Computed values

Crystal; Symmetry; Theory; Average volume per atom [Å³ per atom]
Li2MgCl4; Imma; PBE; 21
Th6InAlC2; Fm-3m, #225; r2SCAN; 26